Computed values

According to HSE06 on r2SCAN+rVV10 geometries, non-polar orthorhombic (Pbcn) ZrO2 with In on 6.25% of the cation sites and Ta on 6.25% of the cation sites (stress-free, one quasi-random Zr28In2Ta2O64 cell) (remark: not checked against measurements) has a calculated electronic band gap (counting any defect levels) of 5.8 eV.
According to LDA, antipolar o-Hf₀.₅Zr₀.₅O₂ (Pbca) with Ce substituted at 25% of the cation sites (stress-free, one quasi-random Hf12Zr12Ce8O64 cell) (remark: not checked against measurements) has a calculated electronic band gap (counting any defect levels) of 2.1 eV.
According to HSE06 on r2SCAN+rVV10 geometries, polar orthorhombic (Pca21) HfO2 with Gd on 3.12% of the cation sites and F on 1.56% of the anion sites (stress-free, one quasi-random Hf31GdO63F cell, uniform polarization reversal with oxygen crossing the cation planes, through Pbcm) (remark: 4f levels left out) has a calculated electronic band gap (at the transition state) of 5.9 eV.
At the HSE06 on r2SCAN+rVV10 geometries level, monoclinic P21/c Hf₀.₅Zr₀.₅O₂ with 6.25% cation-site Lu doping and 1.56% of O sites vacant for charge compensation (clamped to the polar phase's (001) plane at -2% biaxial strain, in its own lowest orientation, one quasi-random Hf15Zr15Lu2O63 cell) (remark: not checked against measurements) shows a calculated electronic band gap (counting any defect levels) of 5.1 eV.
According to optB86b-vdW, a 5-layer stack of MoS2 in AbA BcB AbA BcB CaC stacking (sites lettered from the bottom, anions in capitals) (remark: not checked against measurements) has a calculated electronic band gap of 1.0 eV.
At the HSE06 on r2SCAN+rVV10 geometries level, Sn-doped orthorhombic Pbcn HfO₂ with 25% of cation sites doped (stress-free, one quasi-random Hf24Sn8O64 cell) (remark: not checked against measurements) shows a calculated electronic band gap (counting any defect levels) of 5.5 eV.
According to GGA-PBEsol, non-polar orthorhombic (Pbcn) HfO2 with Lu on 6.25% of the cation sites and compensating vacancies on 1.56% of the O sites (stress-free, one quasi-random Hf30Lu2O63 cell) (remark: not checked against measurements) has a calculated electronic band gap (counting any defect levels) of 3.7 eV.
According to GGA-PBEsol, layered hexagonal phase of AlN containing zinc at 8.33% and zirconium at 8.33% of the cation sites, constrained to stay flat (stress-free, one quasi-random Al40Zn4Zr4N48 cell) (remark: the same calculation in HSE06 missed its lab check) has a calculated electronic band gap (counting any defect levels) of 2.0 eV.
According to DD-PBE0 on r2SCAN+rVV10 geometries, perovskite BaSnO3 ((110) film at -2% biaxial strain, space group Cmmm) (remark: not checked against measurements; functionals give different space groups) has a calculated electronic band gap of 3.3 eV.
At the LDA level, Cr-doped wurtzite AlN with Cr on 25% of cation sites (stress-free, one quasi-random Al36Cr12N48 cell) (remark: the same calculation in HSE06 missed its lab check; a structure has almost no gap, so the k-mesh may be too coarse) shows a calculated electronic band gap (counting any defect levels) of 0.0 eV.
According to HSE06 on r2SCAN+rVV10 geometries, polar orthorhombic ZrO₂ (space group 29) with cation-site Ca at 3.12% and compensating O vacancies on 1.56% of the O sublattice ((111) film at 0% biaxial strain, one quasi-random Zr31CaO63 cell, uniform polarization reversal through the tetragonal structure) has a calculated electronic band gap (at the transition state) of 5.3 eV.
According to HSE06 on r2SCAN+rVV10 geometries, a rutile cell of 8 TiO₂ formula units with 2 Ti replaced with Y and 1 O atom removed (lowest arrangement found, (110) film clamped to the lattice of MoO2, space group P1) (remark: not checked against measurements; the rutile cell is partly reconstructed; functionals give different space groups; for one orientation of the dopants) has a calculated electronic band gap of 4.2 eV.
At the HSE06 on r2SCAN+rVV10 geometries level, polar orthorhombic (Pca21) ZrO₂ ((111) film at +1% biaxial strain, uniform polarization reversal through the tetragonal structure) shows a calculated electronic band gap (at the transition state) of 5.8 eV.
At the GGA-PBEsol level, polar orthorhombic (Pca21) ZrO2 with Co on 6.25% of the cation sites and compensating vacancies on 3.12% of the O sites (stress-free, one quasi-random Zr30Co2O62 cell) (remark: not checked against measurements) shows a calculated electronic band gap (counting any defect levels) of 0.6 eV.
According to HSE06 on r2SCAN+rVV10 geometries, a periodic (110) heterostructure of rutile-structured TiO₂ and ZrO₂ (1 and 1 cation planes in turn, stress-free, space group Pc) (remark: not checked against measurements) has a calculated electronic band gap of 4.0 eV.
At the HSE06 on r2SCAN+rVV10 geometries level, wurtzite AlN with In on 16.7% of the cation sites, with the dopants confined to every second basal plane (stress-free, Al40In8N48 cell, lowest unconstrained path found for polarization reversal in 48 formula units) shows a calculated electronic band gap (at the transition state) of 3.6 eV.
According to HSE06 on r2SCAN+rVV10 geometries, a monolayer of MoS₂ atop a polar Al₂Se₃ monolayer isostructural with α-In₂Se₃ (2×2 on √3×√3 cells, rotated by 30°, the polar layer strained to fit, the polar layer's dipole towards MoS2, which lies on its fourfold side) (remark: not checked against measurements) has a calculated electronic band gap of 0.7 eV.
At the HSE06 on r2SCAN+rVV10 geometries level, oxygen-deficient brookite TiO₂ with 1 O vacancy and 1 Ti-site Sr per 8 f.u. (lowest arrangement found, stress-free, space group P1) (remark: not checked against measurements; the brookite cell is partly reconstructed; the brookite cell's phonons weren't tested) shows a calculated electronic band gap of 4.3 eV.
According to HSE06 on r2SCAN+rVV10 geometries, the antipolar Pbca phase of Hf₀.₅Zr₀.₅O₂ with Zn substituted on 3.12% of the cation sites and 1.56% of the O sites vacant for charge compensation (stress-free, one quasi-random Zr16Hf15ZnO63 cell) (remark: not checked against measurements) has a calculated electronic band gap (counting any defect levels) of 5.3 eV.
According to HSE06 on r2SCAN+rVV10 geometries, vacancy-compensated, anion-doped Pca2₁ HfO₂ with N on 6.25% of anion sites and 3.12% of O sites empty (stress-free, Hf32O58N4 cell, uniform polarization reversal through the tetragonal structure) (remark: the tetragonal structure is distorted) has a calculated electronic band gap (at the transition state) of 5.0 eV.
According to r²SCAN, Al,Ta-codoped polar orthorhombic HfO₂ (Pca2₁) with 6.25% Al and 6.25% Ta on the cation sites ((001) film at 0% biaxial strain, one quasi-random Hf28Al2Ta2O64 cell) (remark: not checked against measurements) has a calculated electronic band gap (counting any defect levels) of 4.3 eV.
At the HSE level, strontium- and silicon-codoped wurtzite AlN, with 12.5% and 12.5% of cation sites occupied, respectively (stress-free, one quasi-random Al36Sr6Si6N48 cell) (remark: this method missed its lab check) shows a calculated electronic band gap (counting any defect levels) of 3.2 eV.
At the HSE level, tetragonal P42/nmc HfO₂ with Gd and Nb substituting 6.25% and 6.25% of the cations, respectively (stress-free, one quasi-random Hf28Gd2Nb2O64 cell) (remark: not checked against measurements; the tetragonal cell is distorted, and is tetragonal only on average; 4f levels left out) shows a calculated electronic band gap (counting any defect levels) of 5.0 eV.
According to HSE06 on r2SCAN+rVV10 geometries, Lu-doped wurtzite GaN with Lu on 8.33% of cation sites ((0001) film at +1% biaxial strain, one quasi-random Ga44Lu4N48 cell) (remark: this method missed its lab check) has a calculated electronic band gap (counting any defect levels) of 3.1 eV.
According to GGA-PBEsol, Hf₀.₇₅Zr₀.₂₅O₂ in the centrosymmetric, antipolar orthorhombic Pbca structure (stress-free, one quasi-random Hf24Zr8O64 cell) has a calculated electronic band gap of 4.0 eV.
According to HSE06 on r2SCAN+rVV10 geometries, polar orthorhombic ZrO₂ (space group 29) with cation-site Sr at 3.12% and compensating O vacancies on 1.56% of the O sublattice ((111) film at -1% biaxial strain, one quasi-random Zr31SrO63 cell) (remark: not checked against measurements) has a calculated electronic band gap (counting any defect levels) of 5.1 eV.
At the r2SCAN+rVV10 level, R3c-LiNbO₃, 180° wall on (10-10) (the X wall, at -1% biaxial strain across the polar axis) (remark: not checked against measurements) shows a calculated electronic band gap (of a single domain, on the supercell's k-mesh) of 4.0 eV, a calculated electronic band gap (with the walls, on the supercell's k-mesh) of 3.2 eV, an E_VBM − E_VBM(single domain) of 0.20 eV and a ΔE_CBM (vs. single domain) of -0.63 eV.
According to r²SCAN, tetragonal P42/nmc Hf₀.₅Zr₀.₅O₂ with La and Nb substituting 12.5% and 12.5% of the cations, respectively (stress-free, one quasi-random Hf12Zr12La4Nb4O64 cell) (remark: not checked against measurements) has a calculated electronic band gap (counting any defect levels) of 3.7 eV.
At the GGA-PBEsol level, polar orthorhombic (Pca21) Hf0.5Zr0.5O2 with Al on 12.5% of the cation sites and W on 6.25% of the cation sites (stress-free, one quasi-random Hf13Zr13Al4W2O64 cell) (remark: not checked against measurements) shows a calculated electronic band gap (counting any defect levels) of 2.4 eV.
According to r²SCAN, Mg+V co-substituted rocksalt AlN (cation-site fractions: 33.3% Mg, 16.7% V) (stress-free, one quasi-random Al24Mg16V8N48 cell) (remark: the same calculation in HSE06 missed its lab check) has a calculated electronic band gap (counting any defect levels) of 1.0 eV.
At the GGA-PBEsol level, polar orthorhombic ZrO₂ (space group 29) with cation-site Sc at 6.25% and compensating O vacancies on 1.56% of the O sublattice ((111) film at -3% biaxial strain, one quasi-random Zr30Sc2O63 cell) (remark: not checked against measurements) shows a calculated electronic band gap (counting any defect levels) of 3.4 eV.
According to HSE06 on r2SCAN+rVV10 geometries, Ba₂HfO₄ (No. 139) has a calculated electronic band gap of 4.9 eV.